When the N_O–Sn_Hf pair in monoclinic hafnium oxide (charge +2, spin 1/2, on the O site with 3 Hf at a mean 2.08 Å, about C1 symmetry, nucleus: O with 3 Hf at 2.05 to 2.15 Å, 2.6 Å from the atom with the most spin) is calculated with r²SCAN on HSE06 geometries, the integrated spin magnetization in the atom's Voronoi volume is 0.037 electrons.
We ran HSE06+D3(BJ)//r²SCAN+rVV10 on a 4-atom Ti cluster on bare rutile TiO2(110) (lowest form found, unreacted with the surface) (remark: the same calculation in r2SCAN+rVV10 missed its lab check; the intact adatom is only metastable; a larger cell may hold a lower, longer shape; rests on an intact structure that is metastable against reacting with the surface; the program warned about an electronic state; its magnetic state differs between methods; depends on the slab's thickness) and found that its average adatom–adatom binding energy per atom of the cluster, isolated-adatom reference (positive = attractive) is -0.10 eV.
We ran r²SCAN+rVV10 on the etch step (*O)3Si(OH) + H2O(g) → (*O)2Si(OH)2 + *OH (H2O breaking the Si-O back bond, with a neighbouring group of the surface as the proton's relay) on α-cristobalite SiO₂(101) with 4.9 NH₂ per 100 Å² (computational cell spanning 1.63 nm² in the surface plane) (remark: the surface is metastable, as it has a lower form) and found that its ΔE_ZPE, adsorbed reactant to TS is -0.08 eV, its ZPE correction to E_TS (referenced to the separated reactants) is 0.03 eV, its change in zero-point energy upon adsorption, before reaction is 0.12 eV and its zero-point energy correction to the reaction energy relative to the separated reactants is 0.08 eV.
When the Ti_Ga–Oᵢ pair in beta-gallium oxide (charge 0, spin 1/2, on the Ga site with 6 O at a mean 2.00 Å, about C1 symmetry, nucleus: O with 3 Ga at 1.81 to 1.96 Å, 4.35 Å from the atom with the most spin) is calculated with PBEsol on HSE06 geometries (remark: this charge is never the stable one), the isotropic ¹⁷O hyperfine constant A_iso is -19.1 MHz, the ¹⁷O anisotropic HFCC A_aniso (A∥ = A_iso + 2A_aniso) is -7.01 MHz, the eQV_zz/h at the ¹⁷O nucleus is 6.20 MHz and the integrated spin magnetization in the atom's Voronoi volume is 0.042 electrons.
We ran ωB97M-V//ωB97X-D3(BJ) on the gas-phase dissociative electron attachment e⁻ + Te(OH)(OtBu) → Te(OH) + OtBu⁻ (remark: not checked against measurements) and found that its thermodynamic threshold energy at 0 K is 0.64 eV.
We ran r²SCAN+rVV10 on a polar Pca2_1 Hf₀.₅Zr₀.₅O₂(001) slab between the (110) faces of two tungsten electrodes shorted together (8 cation planes thick, ordered alloy, bcc W strained to fit the film, abrupt single-domain model, polarization counted from cubic fluorite, with Hf in place of all the outermost cations at its top interface, polarized away from the top interface, at the interface that the polarization points toward) (remark: not checked against measurements) and found that its number of contacts from film O to electrode W, normalized by interface area is 8.8 per nm², its smallest interatomic separation between film-side O and electrode-side W is 2.02 Å, its average O(film)–W(electrode) contact distance is 2.09 Å, its number of contacts from film Zr to electrode W, normalized by interface area is 15.1 per nm², its smallest interatomic separation between film-side Zr and electrode-side W is 2.82 Å and its average Zr(film)–W(electrode) contact distance is 3.25 Å.
We ran HSE06-D3(BJ)//r²SCAN+rVV10 on the ligand transfer F* + Al(CH3)3 → CH3* + AlF(CH3)2, which hands CH3 to a top Al atom (originally bonded to 3 O and 3 F; already with 2 CH3 in place of as many F) on fluorinated α-Al₂O₃(0001) with 15.3 F/nm² (simulation cell with a 1.37 nm² cross-section parallel to the surface) (remark: not checked against measurements; a surface atom is also pulled from its site; other bonds change too) and found that its reaction energy from the separated reactants to the separated products is 1.61 eV, its reaction energy from the separated reactants to the adsorbed products, before desorption is 0.46 eV and its energy of the desorbed gaseous product relative to its adsorbed state is 1.15 eV.
When a Ga atom (with a share of the trapped electrons; neighbours O at 1.99, 2.05, 2.06 and 2.18 Å; nearest metal Ga at 2.64 Å; 1.58 Å from the defect) at an O vacancy with one H 2.1 Å away (charge -1; as H on metal; the missing O was bonded to 2 Ga and 1 Zn; the metals nearest to the vacant site are Ga at 1.6 Å, Zn at 1.9 Å, Ga at 1.9 Å, Ga at 2.7 Å and Zn at 3.4 Å) in amorphous multicomponent oxide with In, Ga and Zn cations in a mole ratio of 2:1:1 is calculated with DFT-r2SCAN (remark: a learned potential made the glass; it may ionize in a larger cell; metals trap two of the electrons, and in HSE06 such forms are almost never as stable as charge +1), the change in atomic-sphere s occupancy Δn_s (same atom, with the defect minus without) is 0.14.
We ran DFT-r2SCAN on an O atom (bonded to 2 Ga and 1 Zn; 3.71 Å from the defect) at interstitial H (charge -1; as H on metal; nearest metals Zn at 1.6 Å, In at 1.9 Å, Zn at 2.5 Å, Ga at 3.5 Å and Ga at 3.5 Å) in amorphous form of InGaZnO₄ (remark: such values missed their lab check; a learned potential made the glass; usually not the lowest form at this charge) and found that its nuclear quadrupole coupling constant C_Q of ¹⁷O is -4.40 MHz and its η (EFG) is 0.83.
When the gas-phase oxidative addition of SiH₂Cl₂ to IrH(PF₃)₃ to form IrH(SiH₂Cl)Cl(PF₃)₃ is calculated with ωB97X-D3(BJ) (remark: the path may end in a higher isomer of the product), the Δ_rS(298 K, 1 bar) is -194.6 J/(mol K) and the vibrational zero-point term in Δ_rH is 7.3 kJ mol⁻¹.
We ran harmonic transition-state theory on RPBE//rev-vdW-DF2 on the reaction CHCHCHCHCHC* → CHCCHCHCHC* + H* on Pt(111) and found that its base-10 logarithm of the forward reaction rate constant in s⁻¹ at 200 °C is 8.9, its base-10 logarithm of the forward reaction rate constant in s⁻¹ at 300 °C is 9.8, its base-10 logarithm of the forward reaction rate constant in s⁻¹ at 400 °C is 10.5 and its log10(k_rev/s⁻¹) at 300 °C, per site at unit coverages is 3.9.
When InGaZnO4 (R3m) with Lu on 11.1% of the Ga sites (1.4×10²¹ cm⁻³) (crystal with Ga and Zn in separate layers, periodic array of neutral dopants, at the undoped r2SCAN lattice, no spin-orbit coupling) is calculated with LAK on r²SCAN geometries (remark: not checked against measurements), the impurity potential seen by electrons 1.51 eV from E_C at a crystal momentum transfer of 0.73 Å⁻¹ (rms matrix element × V_cell) is 45 eV Å³.
When one Mo atom adsorbed on two W monolayers grown pseudomorphically on Ru(0001) is calculated with r²SCAN+rVV10 (remark: probably depends on the cell's size; the added element's arrangement is assumed), the nearest-neighbor W distance at the lowest-energy site is 2.42 Å, the z_ad − z_top(clean) at the lowest-energy site is 1.85 Å, the Bader charge at the most stable site is 0.01 e and the size of the adatom's Hirshfeld spin moment at its lowest-energy binding site is 0.00 μ_B.
We ran transition-state theory on HSE06-D3(BJ)//r²SCAN+rVV10 on the etch step (*Ge)3GeBr + H2O(g) → (*Ge)2GeBr(OH) + *GeH (H2O breaking the Ge-Ge back bond) on mono-H-terminated Ge(111), one H per top-layer Ge (simulation cell with a 1.25 nm² cross-section parallel to the surface) (remark: r2SCAN+rVV10 missed its lab check on barriers) and found that its log10 of the reaction rate per free site (s⁻¹) from the gas at 1 Torr and 25 °C is -34.1, its log10 of the reaction rate per free site (s⁻¹) from the gas at 1 Torr and 250 °C is -18.4, its log10 of the reaction rate per free site (s⁻¹) from the gas at 1 Torr and 600 °C is -10.0, its log10 of the rate constant (s⁻¹) from the adsorbed state at 25 °C is -28.3 and its log10 of the rate constant (s⁻¹) from the adsorbed state at 250 °C is -11.6.
We ran RPBE//rev-vdW-DF2 on Al(CH3CH(CH2)CH3)3 adsorbed on Al-terminated RuAl(100) precovered with 1.9 tmm per nm² (1.61 nm² cell, tmm: trimethylenemethane) (remark: the same calculation in rev-vdW-DF2 missed its lab check on clean surfaces) and found that its adsorbate binding energy (negative = attractive) is 0.58 eV.
We ran DFT-r2SCAN on tungsten substituting for gallium near the interface of amorphous HfO₂ on amorphous InGa₃Zn₂O₈ (0.9 Å from interface 2 in a-InGa₃Zn₂O₈, coordinated by 4 O) (remark: one site in one model; shallow levels aren't counted; includes a wider rearrangement of the stack) and found that its stable defect charge from VBM to CBM of amorphous InGa₃Zn₂O₈ is 3 e.